gas-phase dissociative ionization e⁻ + BMe3(NCMe) → BMe2(NCMe)⁺ + CH3 + 2 e⁻, NCMe: acetonitrile by PBE0-D3(BJ)//ωB97X-D3(BJ) (remark: not checked against measurements) => thermochemical threshold Eth(0 K) 8.30 eV
gas-phase reaction GeH4 + H2S → GeH3(SH) + H2 by ωB97M(2)//PBE0-D3(BJ) (remark: not checked against measurements) => reaction enthalpy ΔHr at T = 298 K -22.7 kJ/mol